DFT results

| formula | case | theory | remark | ionization potential [eV] |
|---|---|---|---|---|
| WMoSe₃Te | nanosheet | HSE06@PBE | doubtful | 5.41 |
| Pt₄S₄Te₃Se | nanosheet | r2SCAN+rVV10 | doubtful | 5.12 |
| SnGeSSe | nanosheet, +2% uniaxial strain along the shortest lattice vector, other dimensions fixed | WC | - | 4.86 |
| GaSe | nanosheet, +4% in-plane biaxial strain | HSE06 | - | 6.20 |
| ordered MoS₁.₅Te₀.₅ | nanosheet, -1.5% in-plane biaxial strain | PBEsol | - | 5.20 |
| ZnGeI₆ | nanosheet | PBEsol | - | 5.99 |
| HfTiS₂Se₂ | nanosheet | SCAN | - | 5.88 |
| WSSe | nanosheet | PBE | doubtful | 4.97 |
| Al₂BN₃ | nanosheet, -1% in-plane biaxial strain | HSE06@PBE | - | 6.19 |
| TiPtS₂Se₂ | nanosheet, using the SnPtS₂Se₂ cell parameters | PBEsol | doubtful | 5.81 |
| WPCl | nanosheet | rSCAN | doubtful | 6.57 |
| BiSbSe₃ | nanosheet | PBEsol | - | 5.62 |
| In₅GaS₆ | nanosheet, using the In₅GaSe₆ cell parameters | HSE06@PBE | doubtful | 6.66 |
| YSbS₃ | nanosheet | PBEsol | - | 6.18 |
| Hf₂TiSnS₈ | nanosheet, +3.2% in-plane biaxial strain | PBE | - | 6.52 |
| TiSnS₄ | nanosheet, +3% uniaxial strain along the shortest lattice vector, other dimensions fixed | PBE | - | 6.52 |
| Ga2SeS | sheet | PBE0@PBE | doubtful | 7.00 |
| Ga₂Te₂Se | nanosheet | PBEsol | - | 4.67 |
| HfSeTe | nanosheet | HSE03 | - | 4.88 |
| MoSe₂ | nanosheet, -2% in-plane biaxial strain | LDA | - | 5.48 |
| SnCdS₂ | nanosheet, using the SnCdSe₂ cell parameters | HSE06@PBE | doubtful | 6.26 |
| In2SeS | sheet | r2SCAN | doubtful | 6.49 |
| GeSe | sheet | PBEsol | - | 4.31 |
| GaSbSe₃ | nanosheet | PBEsol | doubtful | 4.97 |